Calculated properties

HSE06@PBE run on InGaO3 (R-3), (0001) surface plane, t_film = 18.8 Å finished: calculated bandgap = 3.3 eV; vs observed: bulk InGaO3 (β-Ga2O3 type, C2/m): band gap 3.3 eV (approximate)